Simulation summary

Ba$_{2}$LaInO$_{5}$ (Cmc2$_{1}$)
functional: r²SCAN
remark: signs depend on the cell's orientation
Pockels coefficient r$_{42}$: -1.09 pm/V
Pockels coefficient r$_{13}$: 0.89 pm/V
Pockels coefficient r$_{51}$: 0.81 pm/V
Pockels coefficient r$_{23}$: -0.34 pm/V
Pockels coefficient r$_{33}$: -0.09 pm/V

Al$_{2}$SnTe (I$\bar{4}$2d)
functional: r2SCAN and r2SCAN+rVV10
remark: signs depend on the cell's orientation
Pockels coefficient r$_{63}$: 3.30 pm/V
Pockels coefficient r$_{41}$: 2.99 pm/V

Ag$_{2}$CdGeS$_{4}$ (Pna2$_{1}$)
functional: r²SCAN
remark: signs depend on the cell's orientation
Pockels coefficient r$_{33}$: 4.11 pm/V
Pockels coefficient r$_{13}$: -2.29 pm/V
Pockels coefficient r$_{23}$: -1.91 pm/V
Pockels coefficient r$_{51}$: -1.91 pm/V
Pockels coefficient r$_{42}$: -1.61 pm/V

chlorosodalite (Na$_{4}$Al$_{3}$Si$_{3}$O$_{12}$Cl)
functional: r²SCAN
remark: signs depend on the cell's orientation
Pockels coefficient r$_{41}$: -0.11 pm/V

Li$_{3}$TaO$_{4}$ (Pmn2$_{1}$)
functional: r²SCAN
remark: signs depend on the cell's orientation
Pockels coefficient r$_{33}$: 1.26 pm/V
Pockels coefficient r$_{13}$: 0.49 pm/V
Pockels coefficient r$_{51}$: 0.38 pm/V
Pockels coefficient r$_{42}$: 0.35 pm/V
Pockels coefficient r$_{23}$: 0.16 pm/V

KSb4F13 (I-4)
functional: r²SCAN
remark: signs depend on the cell's orientation
Pockels coefficient r$_{63}$: 8.75 pm/V
Pockels coefficient r$_{13}$: -7.35 pm/V
Pockels coefficient r$_{51}$: -5.38 pm/V
Pockels coefficient r$_{41}$: -0.57 pm/V

ordered In$_{0.25}$Al$_{0.75}$Sb (P$\bar{4}$3m)
functional: r2SCAN and r2SCAN+rVV10
remark: signs depend on the cell's orientation
Pockels coefficient r$_{41}$: -2.47 pm/V

PbO (Pmn2$_{1}$)
functional: r2SCAN and r2SCAN+rVV10
remark: signs depend on the cell's orientation
Pockels coefficient r$_{33}$: -18.8 pm/V
Pockels coefficient r$_{13}$: -7.62 pm/V
Pockels coefficient r$_{51}$: -3.41 pm/V
Pockels coefficient r$_{23}$: -0.26 pm/V
Pockels coefficient r$_{42}$: -0.04 pm/V

Y2MgSnO6 (R3)
functional: r²SCAN
remark: signs depend on the cell's orientation
Pockels coefficient r$_{13}$: 1.93 pm/V
Pockels coefficient r$_{22}$: 0.85 pm/V
Pockels coefficient r$_{11}$: -0.62 pm/V
Pockels coefficient r$_{33}$: -0.54 pm/V
Pockels coefficient r$_{51}$: 0.25 pm/V
Pockels coefficient r$_{41}$: -0.18 pm/V

SrPdTeO6 (P312)
functional: r²SCAN
remark: signs depend on the cell's orientation
Pockels coefficient r$_{22}$: -1.22 pm/V
Pockels coefficient r$_{41}$: -0.09 pm/V

Tl$_{4}$SiS$_{4}$ (Cc)
functional: r2SCAN and r2SCAN+rVV10
remark: signs depend on the cell's orientation
Pockels coefficient r$_{21}$: -1.17 pm/V
Pockels coefficient r$_{33}$: 0.86 pm/V
Pockels coefficient r$_{53}$: 0.37 pm/V
Pockels coefficient r$_{23}$: -0.04 pm/V

RbNbB$_{2}$O$_{6}$ (Pmn2$_{1}$)
functional: r²SCAN
remark: signs depend on the cell's orientation
Pockels coefficient r$_{33}$: -2.23 pm/V
Pockels coefficient r$_{13}$: 1.80 pm/V
Pockels coefficient r$_{23}$: 0.74 pm/V
Pockels coefficient r$_{51}$: -0.67 pm/V
Pockels coefficient r$_{42}$: -0.28 pm/V

Ga$_{7}$BN$_{8}$ (Cm)
functional: r²SCAN
remark: signs depend on the cell's orientation
Pockels coefficient r$_{53}$: 0.28 pm/V
Pockels coefficient r$_{33}$: 0.19 pm/V
Pockels coefficient r$_{51}$: -0.07 pm/V
Pockels coefficient r$_{13}$: -0.01 pm/V

In$_{2}$Se$_{3}$ (I4$_{1}$md)
functional: r2SCAN and r2SCAN+rVV10
remark: signs depend on the cell's orientation
Pockels coefficient r$_{33}$: -2.51 pm/V
Pockels coefficient r$_{51}$: -0.63 pm/V
Pockels coefficient r$_{13}$: 0.49 pm/V

ZnIn$_{2}$Te$_{2}$S$_{2}$ (P1)
functional: r2SCAN and r2SCAN+rVV10
remark: signs depend on the cell's orientation
Pockels coefficient r$_{42}$: 1.04 pm/V
Pockels coefficient r$_{23}$: 1.04 pm/V
Pockels coefficient r$_{53}$: 1.03 pm/V
Pockels coefficient r$_{22}$: 0.90 pm/V
Pockels coefficient r$_{11}$: 0.83 pm/V
Pockels coefficient r$_{12}$: -0.57 pm/V

Pb4Zr3TiO12 (Pm)
functional: r²SCAN
remark: signs depend on the cell's orientation
Pockels coefficient r$_{33}$: 15.3 pm/V
Pockels coefficient r$_{62}$: -10.8 pm/V
Pockels coefficient r$_{21}$: -6.76 pm/V
Pockels coefficient r$_{53}$: -6.55 pm/V
Pockels coefficient r$_{11}$: -5.20 pm/V
Pockels coefficient r$_{42}$: 3.06 pm/V